{"formula": "Ge dangling bond (backed by two Si and one Ge) with added H near the interface of SiO2 on relaxed Si0.5Ge0.5(001)", "case": "0.9 Å into the Si0.5Ge0.5 from interface 1", "xc": "r²SCAN", "remark": "one site in one model; this method missed its lab check", "Ge-H bond length (charge state 0) [Å]": 1.535, "harmonic Ge-H stretch wavenumber (charge state 0) [cm-1]": 2069, "anharmonic Ge-H stretch wavenumber (charge state 0) [cm-1]": 2000, "harmonic Ge-D stretch wavenumber (charge state 0) [cm-1]": 1473, "anharmonic Ge-D stretch wavenumber (charge state 0) [cm-1]": 1438}